Computed values

A surface O atom (bonded to 3 Al, and to Si of the adsorbate; 2.7 Å below the adsorbate-free surface's top heavy atom; one of 3 alike) beside the adsorbed product of the step O-H* + SiH3(NiPr2) → O-SiH3* + HNiPr2 on chlorinated α-Al2O3 (0001), terminal Cl at 5.1 nm⁻², bridging OH at 5.1 nm⁻² (areal coverage of 0.73 per square nanometer) was studied in PBEsol ΔSCF on r2SCAN+rVV10 geometries (remark: its lab check passed, but had no case like this; the product may have lower forms), where its O 1s binding energy (referenced to the vacuum level of the adsorbate-free surface, calibrated to one measured line) equals 538.62 eV and its oxygen 1s core-electron binding energy shift (ΔCEBE) from the same level in the substrate equals 0.58 eV.

A surface O atom (bonded to H and Hf, and to Hf of the adsorbate; donating an H bond to O; 0.1 Å above the adsorbate-free surface's top heavy atom) beside intact adsorbed HfCp2Cl2 on hydroxylated monoclinic HfO2(-111), with 2.3 terminal OH and 2.3 bridging OH per nm² (coverage 0.76 per nm²) was studied in PBEsol ΔSCF on r2SCAN+rVV10 geometries (remark: its lab check passed, but had no case like this), where its O 1s binding energy (referenced to the vacuum level of the adsorbate-free surface, calibrated to one measured line) equals 536.34 eV and its oxygen 1s core-electron binding energy shift (ΔCEBE) from the same level in the substrate equals 0.99 eV.

Within PBEsol ΔSCF on r2SCAN+rVV10 geometries, an O atom (bonded to C and Hf; one of 3 alike) of intact adsorbed Hf(OMe)4 on F-terminated amorphous SiO2 (4.1 F nm⁻²) (areal coverage of 0.69 per square nanometer) (remark: its lab check passed, but had no case like this; one small patch, and a learned potential made the glass; the surface is metastable, as it has a lower form; at best metastable, as a reacted form is lower) is found to have an O 1s binding energy (referenced to the vacuum level of the adsorbate-free surface, calibrated to one measured line) of 537.67 eV and an oxygen 1s core-electron binding energy shift (ΔCEBE) from the same level in the substrate of -1.10 eV.

Within PBEsol ΔSCF on r2SCAN+rVV10 geometries, a surface O atom (bonded to 2 Zr, and to Si of the adsorbate; accepting an H bond from O; 0.1 Å below the adsorbate-free surface's top heavy atom) beside reacted SiMe3Cl (split into C3H9Si (on O) and Cl (on Zr)) on monoclinic ZrO2(001) hydroxylated to 7.5 bridged OH groups/nm² (areal coverage of 0.93 per square nanometer) (remark: its lab check passed, but had no case like this; other products may be lower) is found to have an O 1s binding energy (referenced to the vacuum level of the adsorbate-free surface, calibrated to one measured line) of 536.01 eV and an oxygen 1s core-electron binding energy shift (ΔCEBE) from the same level in the substrate of 0.88 eV.